Simulation summary

With PBEsol, we obtain for rutile copper(II) fluoride [P4_2/mnm, no. 136] a total magnetic moment per atom of 0.3 μB per atom.
With r2SCAN+rVV10, we obtain for SrTi2B2O7 [R32] (+3% uniaxial strain along [11-20]) a total magnetic moment per atom of 0.2 μB per atom.
Calculations on tetragonal manganese chromite [I4_1md, no. 109] with PBEsol yield a total magnetic moment per atom of 0.0 μB per atom. Experimentally, MnCr2O4 (spinel, Fd-3m) has a saturation moment per atom of 0.166 μB.
With r²SCAN, we obtain for rhombohedral BiFeO3 [R3c] (at 8 GPa) a total magnetic moment per atom of 0.0 μB per atom. Measurements on BiFeO3 (perovskite) find a saturation moment per atom of 0.01 μB (in a saturating field, 5 K, weak ferromagnetism of canted antiferromagnet, epitaxial film, SQUID magnetometry).
With PBEsol, we obtain for trigonal Al3Ag2Co [P3m1, no. 156] a total magnetic moment per atom of 0.1 μB per atom.
Calculations on orthorhombic Mn2OF3 [Imma, no. 74] with PBE+U yield a total magnetic moment per atom of 1.5 μB per atom.
Calculations on orthorhombic lead iron tantalate [Pmm2, no. 25] with PBEsol (remark: not the ground state) yield a total magnetic moment per atom of 0.4 μB per atom.
With PBEsol, we obtain for CoPdCu [P-3m1] (+1.5% biaxial strain in the (0001) plane, other dimensions held) a total magnetic moment per atom of 0.7 μB per atom.